DFT results

Calculations on gaseous Sn(SiH3)⁻ (triplet, anion of: (silyl)tin) with ωB97X-D3(BJ) yield a Hirshfeld charge on Sn of -0.58 e, a Hirshfeld (stockholder) charge q on the silyl ligand of -0.42 e, a Hirshfeld spin population on the Sn atom of 1.75 and a Hirshfeld spin population on the SiH₃ ligand of 0.25.